crystal, case, method, remark, oxygen-17 quadrupolar coupling C_Q [MHz]
amorphous oxide with a metal composition of In:Ga:Zn = 2:1:1, "O atom (bonded to 3 In and 1 Ga at 1.92 to 2.45 Å), non-defective cell, melt-quench realization 3", LAK on r²SCAN geometries, such values missed their lab check; a learned potential made the glass, 1.80